Simulation summary

formula  space group  theory  remark  absolute spin polarisation at the Fermi level [%]  lowest energy among non-FM spin configurations, referenced to FM [meV per magnetic atom]
Mn5Co3B32  P2/m  r2SCAN meta-GGA  the magnetic order is undecided  28  -2
Na2La2Mn2AlO10  I4/mmm  r2SCAN meta-GGA  the magnetic order is undecided  83  1